DFT results

At the constrained RPA (on PBEsol's bands without spin) level, rutile VO2 shows a repulsion U in the frontier d bands by constrained RPA of 3.2 eV, a Hund's coupling J in the frontier d bands by constrained RPA of 0.42 eV, a ratio U/W of the frontier d bands by constrained RPA of 0.54 and a ratio of the cost of moving an electron between two ions to its orbitals' spread by hopping of 1.49.

At the constrained RPA (on r2SCAN's bands without spin) level, Cs2CuF4 in I4/mmm (bands: r2scan) shows a repulsion U in the frontier d bands by constrained RPA of 8.0 eV, a Hund's coupling J in the frontier d bands by constrained RPA of 0.60 eV, a ratio U/W of the frontier d bands by constrained RPA of 4.08 and a ratio of the cost of moving an electron between two ions to its orbitals' spread by hopping of 4.17.

According to constrained RPA (on r2SCAN's bands without spin), VOBr2 in Imm2 (bands: r2scan) has a repulsion U in the frontier d bands by constrained RPA of 2.8 eV, a ratio U/W of the frontier d bands by constrained RPA of 4.04 and a ratio of the cost of moving an electron between two ions to its orbitals' spread by hopping of 3.17.

At the constrained RPA (on PBEsol's bands without spin) level, CdPdF4 in P2_1/c shows a repulsion U in the frontier d bands by constrained RPA of 3.3 eV, a Hund's coupling J in the frontier d bands by constrained RPA of 0.39 eV, a ratio U/W of the frontier d bands by constrained RPA of 3.14 and a ratio of the cost of moving an electron between two ions to its orbitals' spread by hopping of 3.38.

At the constrained RPA (on PBEsol's bands without spin) level, VF4 in P2_1/c shows a repulsion U in the frontier d bands by constrained RPA of 5.2 eV, a Hund's coupling J in the frontier d bands by constrained RPA of 0.47 eV, a ratio U/W of the frontier d bands by constrained RPA of 3.87 and a ratio of the cost of moving an electron between two ions to its orbitals' spread by hopping of 5.31.

According to constrained RPA (on PBEsol's bands without spin), KVOF3 in Cmc21 has a repulsion U in the frontier d bands by constrained RPA of 5.4 eV, a ratio U/W of the frontier d bands by constrained RPA of 4.03 and a ratio of the cost of moving an electron between two ions to its orbitals' spread by hopping of 4.11.

At the constrained RPA (on PBEsol's bands without spin) level, Li2GaCrO4 in P2/c shows a repulsion U in the frontier d bands by constrained RPA of 4.0 eV, a Hund's coupling J in the frontier d bands by constrained RPA of 0.47 eV, a ratio U/W of the frontier d bands by constrained RPA of 3.90 and a ratio of the cost of moving an electron between two ions to its orbitals' spread by hopping of 4.22.

At the constrained RPA (on r2SCAN's bands without spin) level, V4TeS8Br4 in Pmmn (bands: r2scan) shows a repulsion U in the frontier d bands by constrained RPA of 2.3 eV, a Hund's coupling J in the frontier d bands by constrained RPA of 0.32 eV and a ratio U/W of the frontier d bands by constrained RPA of 1.32.